Calculated properties

r²SCAN molecular dynamics run on Ge(100)-(2×1), with one SH and one H on each dimer, and every SH on the same side of the row, recoil ejection of GeH from the surface, kick along the outward normal to the group GeH as a whole, which has 3 Ge-Ge bonds to the surface and whose Ge lies 2.34 Å below the highest atom, 1.28 nm² cell at 0 K, one trajectory after a recoil of 7.901 eV finished: maximum restoring force on GeH = 4.01 eV/Å, GeH displacement along the outward normal at peak force = 1.08 Å, polar emission angle of GeH on clearing the surface = 39 deg, in-plane centre-of-mass kinetic energy of the GeH group as it comes free = 0.38 eV, kinetic part of the GeH rovibrational energy at escape = 0.33 eV, slab kinetic energy as GeH clears the surface = 0.60 eV